r2SCAN+rVV10 predicts that a neutral Ge atom on Ga's site in (2×2) reconstruction of clean GaAs(111)B (periodic surface cell, 1.66 nm²) (remark: a structure isn't fully relaxed) has a d̄_Ge-host, fourth atomic layer of 2.49 angstrom.